Simulation summary

## Li5PTe in P4/mmm
GGA-PBEsol results
lowest zone-center optical phonon frequency (negative if imaginary): 75.07 cm-1
average electronic part of the relative permittivity: 6.769
long-wavelength refractive index n$_∞$ averaged over polarisation directions: 2.602
extraordinary minus ordinary refractive index: 0.048